Calculated properties

According to r²SCAN, Al₂Mo₃O₈ (space group No. 186) has a largest atom-resolved magnetic moment of 0.62 Bohr magnetons and a spontaneous magnetization of 0.00 T.